## VRh2Ir [P4/mmm]
OFR2 results
calculated band gap: 0.0 eV

## BaMgLi2V2O8 [P-3]
DFT-HSE06 results
enthalpy of formation: -2.7 eV/atom